First-principles data

Calculations on Rh(cod)Cp adsorbed on Rh(111) precovered with 7.6 O per nm² (1.57 nm² cell, cod: 1,5-cyclooctadiene) with rev-vdW-DF2 (remark: the search may have missed a lower arrangement of the layer) yield a net Bader charge of the adsorbate of 0.51 e, a work function shift upon adsorption of -1.76 eV and a maximum harmonic vibrational wavenumber of the adsorbate of 3150 cm^-1.

Calculations on cyclo[CH2CHCHCHCHCH](ads) on Ir(111) with rev-vdW-DF2 yield a net Bader charge of the adsorbate of -0.04 e, an adsorption-induced work function change at a coverage of one adsorbate per 1.03 nm² of -1.25 eV and a maximum harmonic vibrational wavenumber of the adsorbate of 3043 cm^-1.

Calculations on benzotriazole adsorbed on Co(0001), with a full layer of H in fcc hollows (coverage 1.19 per nm², intact) with r²SCAN+rVV10 yield a net Bader charge of the adsorbate of 0.00 e, a Δφ upon adsorption of -0.19 eV and an adsorbate magnetic moment, Hirshfeld spin analysis, magnitude of 0.00 μB.

Calculations on CCHCHCCCHO adsorbed on Mo(111) with rev-vdW-DF2 yield a net Bader charge of the adsorbate of -2.92 e, an adsorption-induced work function change at a coverage of one adsorbate per 1.2 nm² of -0.17 eV and a maximum harmonic vibrational wavenumber of the adsorbate of 2993 cm^-1.

Calculations on SiMe3(NMe2) adsorbed on Si(100)-(2×1), with one OH and one H on each dimer, and every OH on the same side of the row (coverage 0.85 per nm², intact) with r²SCAN+rVV10 yield a net Bader charge of the adsorbate of 0.09 e and a vacuum energy level shift on adsorption of -0.51 eV.

With rev-vdW-DF2, we obtain for RuHOF3 adsorbed on Ru(0001) a net Bader charge of the adsorbate of -1.61 e, an adsorption-induced work function change at a coverage of one adsorbate per 1.02 nm² of 1.06 eV and a maximum harmonic vibrational wavenumber of the adsorbate of 1578 cm^-1.

With r²SCAN+rVV10, we obtain for hexafluorobutadiene adsorbed on amorphous Al2O3 with 7.2 OH per nm² (0.90 intact molecules per nm²) (remark: one small patch, and a learned potential made the glass; the surface is metastable, as it has a lower form) a net Bader charge of the adsorbate of -0.06 e and a vacuum energy level shift on adsorption of 0.17 eV.

Calculations on 2,2,6,6-tetramethyl-3,5-heptanedione (enol) adsorbed on TiN(111), with a full layer of O in the places of the next N, and H on one O in three (0.62 intact molecules per nm²) with r²SCAN+rVV10 (remark: an idealized termination) yield a net Bader charge of the adsorbate of 0.02 e and a Δφ upon adsorption of -0.33 eV.